diffusion of the pair of substitutional Zr and a vacancy on Si sites along the (114)[1-10] symmetric tilt grain boundary in C11b WSi2 by r2SCAN (remark: not checked against measurements; may be too low, as the bulk's cell is small) -> migration barrier in the easiest direction minus the bulk's, plus the segregation energy -2.52 eV